DFT results

- Bi2Sb (No. 139): r²SCAN+rVV10 density ρ 8.87 g/cm^3, formation energy with respect to competing phases 45 meV/atom, energy of cohesion 2.57 eV atom⁻¹, total DOS at the Fermi energy 0.10 per eV per atom; vs experiment: Bi2Sb (R-3m): density 8.886 g/cm³ (287.15 K, specific gravity of Bi-Sb alloy)
- La2CuFeO6 (No. 148): r²SCAN+U density ρ 6.94 g/cm^3, formation energy with respect to competing phases -4 meV/atom
- LiMg8Cu8Sn4Ge4 (No. 216): r²SCAN+rVV10 density ρ 5.57 g/cm^3, formation energy with respect to competing phases 41 meV/atom, energy of cohesion 3.35 eV atom⁻¹, total DOS at the Fermi energy 0.33 per eV per atom
- PoTe4At5 (No. 139): DFT (r2SCAN) density ρ 6.63 g/cm^3, formation energy with respect to competing phases 326 meV/atom, total DOS at the Fermi energy 0.64 per eV per atom
- Pt3AuO6 (Cmmm): DFT (r2SCAN) density ρ 12.35 g/cm^3, energy of cohesion 4.21 eV atom⁻¹, total DOS at the Fermi energy 0.155 per eV per atom
- ordered In0.5Ga0.5P (No. 26): r²SCAN+rVV10 density ρ 4.52 g/cm^3, formation energy with respect to competing phases 26 meV/atom, energy of cohesion 3.60 eV atom⁻¹
- Pb2SiAs (No. 166): optB86b-vdW density ρ 7.79 g/cm^3, total DOS at the Fermi energy 0.444 per eV per atom
- AgC4N3 (Ima2): r²SCAN+rVV10 density ρ 2.77 g/cm^3, formation energy with respect to competing phases 525 meV/atom, energy of cohesion 5.54 eV atom⁻¹
- Mo9Si7 (I-42m): DFT (r2SCAN) density ρ 7.85 g/cm^3, formation energy with respect to competing phases 66 meV/atom, energy of cohesion 5.56 eV atom⁻¹, total DOS at the Fermi energy 0.57 per eV per atom
- Ta2CAs2 (No. 166): vdW-DF3-opt2 density ρ 10.92 g/cm^3, formation energy with respect to competing phases 190 meV/atom, total DOS at the Fermi energy 0.14 per eV per atom
- MgBeSi (F-43m): DFT (r2SCAN) density ρ 2.27 g/cm^3, formation energy with respect to competing phases 157 meV/atom, energy of cohesion 3.34 eV atom⁻¹, total DOS at the Fermi energy 0.10 per eV per atom
- ordered Hf0.5Zr2.5N4 (No. 11): DFT (r2SCAN) density ρ 7.17 g/cm^3, formation energy with respect to competing phases -3 meV/atom, energy of cohesion 7.05 eV atom⁻¹